DFT results

When Ge incorporated in Si(001) at ε = +2% under Sb exposure with Δμ(Sb) = −0.65 eV is calculated with r2SCAN meta-GGA, the surface energy γ is 0.952 J/m2, the clearing threshold in Δμ is -1.12 eV, the distance in chemical potential to a phase boundary is 0.44 eV and the segregation energy (E_segr) is -0.0504 eV.